Ta4VMn5 [#123] | r2SCAN+rVV10 | density of states within about 0.2 eV of the Fermi level: 0.240 states/eV per atom
COTe [R3m] | r2SCAN+D3(BJ) | mean electron mass: 1.08 m_e
HfGeSi2O8 [P3], -1.6% biaxial strain in the (0001) plane | r2SCAN | lattice constant a: 5.195 Å | lattice constant c: 9.292 Å | density: 3.328 g/cm³ | mean distance to the nearest neighbour: 1.650 Å | shortest distance from Hf to its first shell of neighbours: 1.924 Å | longest distance from Hf to its first shell of neighbours: 1.938 Å
L10-ordered PdFe | MACE-MPA-0 (machine-learned potential) (remark: not the ground state) | volume: 14.0 Å³/atom
Ba2ZrS2Te2 [I4/mmm] | HSE06 | energy of formation: -1.94 eV/atom
KLuTe2 [#166], at the lattice parameters of KGdTe2 | r2SCAN | bulk modulus: 25 GPa
neptunium monoantimonide [#225] | HSE06 | density of states within about 0.2 eV of the Fermi level: 1.001 states/eV per atom | spin polarisation near the Fermi level: 86.61 % | largest spin moment on one atom: 3.620 μB; vs observed: ordered moment 2.5 μB (NaCl type, for Np)
Ba3Mg2Cu2Sb4 [#164] | SevenNet-l3i5+D3(BJ) (machine-learned potential) | elastic constant C44: 20.86 GPa | Poisson's ratio (Hill average): 0.302 | longitudinal speed of sound in a polycrystal: 3.636 km/s | transverse speed of sound in a polycrystal: 1.936 km/s | elastic Debye temperature: 208.0 K
Hf2NbMo3 [#166] | LDA (VWN)+SOC | density of states within about 0.2 eV of the Fermi level: 0.622 states/eV per atom
Ba6AlBiSb [#174] | TASK | density of states within about 0.2 eV of the Fermi level: 0.704 states/eV per atom
MgScTa [#107] | PBEsol | bulk modulus: 77 GPa
Mo2AuSe4 [Fd-3m], on the lattice of Cr2AuSe4 | HSE06 | net moment: 0.71 μB/atom